According to r²SCAN, CsRb2MgBr5 in Immm (-0.75% biaxial strain in the (100) plane) has a unit cell dimension a of 5.304 Å, a b-axis lattice constant of 7.882 Å, a length of lattice vector c of 15.90 Å, a ρ_calc of 3.635 g/cm3, a mean distance to the closest neighbouring atom of 2.959 Å and a shortest bond length from Cs to its first coordination sphere of 3.869 Å.
At the PET-OMat-S (machine-learned potential) level, Mg4NiCu in I422 shows a B_0 of 57 GPa.
According to AM05, LiCuZn2 in Immm has a calculated electronic band gap of 0.00 eV.
At the r²SCAN level, YNiAg in Cmcm shows a ρ_calc of 7.537 g/cm3, a mean distance to the closest neighbouring atom of 2.736 Å, a unit cell dimension a of 4.168 Å, a b-axis lattice constant of 9.546 Å, a length of lattice vector c of 5.659 Å and a ⟨d_NN⟩ (Ni site, 9-fold coordination) of 2.807 Å.
According to r²SCAN, ordered MgS0.5Te0.5 in R3m (+4.5% biaxial strain in the (0001) plane) has a calculated electronic band gap of 2.22 eV.
According to r²SCAN, YZnGa5 in P4/mmm has a DOS within ~0.2 eV of E_F of 0.288 states/eV per atom.
At the PBEsol level, MgV2O6 in C2/m shows a static dielectric constant κ of 11.5.
At the r²SCAN level, SrHfNb2O8 in P-3m1 (on the lattice of SrHfV2O8) shows a min. optical phonon freq. at Γ (imag. as negative) of -95.02 cm^-1, an average ε_∞ of 3.600, an isotropically averaged refractive index n(λ → ∞) of 1.897 and a signed birefringence (n_ε − n_ω) of 0.002.
At the r2SCAN+D3(BJ) level, ordered Sr0.5Ca0.5Bi2O4 in Cm (remark: without LO-TO splitting) shows a highest Γ-point phonon frequency of 684 cm^-1.
At the r²SCAN level, HfZrC in P3m1 shows a calculated electronic band gap of 0.00 eV.
According to r²SCAN, YIn in Pm-3m (on the lattice of YAg) has a mean distance to the closest neighbouring atom of 3.139 Å and a ⟨d_NN⟩ (In site, 8-fold coordination) of 3.139 Å.
At the WC level, MgHfZnGa in Pmmm shows a calculated electronic band gap of 0.00 eV.